First-principles data

A pair made of a Sb substitutional and an As substitutional in diamond-cubic Ge (space group Fd-3m, No. 227) (at the measured lattice, charge 0, atom: Ge with 1 As at 2.43 Å and 3 Ge at 2.45 to 2.46 Å, 2.4 Å from the defect) was studied in HSE06 ΔSCF on r²SCAN geometries (remark: such values missed their lab check; one k-point can split like atoms by about 0.3 eV), where its Ge 2p core-level binding energy shift from the defect-free crystal equals 0.04 eV.
A Ge atom (bonded to 2 Si at 2.38 to 2.39 Å and 2 Ge at 2.42 to 2.44 Å; 3.8 Å from the defect's centre; 2.1 Å into the Si0.5Ge0.5 from the interface) at a Ge vacancy (charge 0; 4.9 Å into the Si0.5Ge0.5 from the interface) in a stack of pseudomorphic Si0.5Ge0.5/Si(001) was studied in r²SCAN ΔSCF on HSE06 geometries (remark: atoms' shifts narrowly missed their lab check; one small model of the interface), where its change in the same atom's Ge 2p binding energy on introducing the defect equals -0.09 eV.